Computed values

compound	case	method	remark	C_Q (e²qQ/h) of ¹⁷O [MHz]
a-InGaZnO4 (low density, 4.75 g/cc)	O atom (bonded to 1 Ga and 2 Zn; to 1 In, 1 Ga and 1 Zn without the defect; 3.16 Å from the defect) at an O vacancy holding one H (charge -1; as H on metal; the missing O was bonded to 2 In and 1 Ga; nearest metals Ga at 1.9 Å, In at 2.0 Å, In at 3.1 Å, Zn at 3.1 Å and In at 3.8 Å)	LAK on r2SCAN geometries	such values missed their lab check; a learned potential made the glass; it may ionize in a larger cell; metals trap two of the electrons, and in HSE06 such forms are almost never as stable as charge +1	3.73